formula	symmetry	method	atomic volume [Å^3/atom]
Ga8Sb7As	F-43m	r2SCAN+rVV10	27.7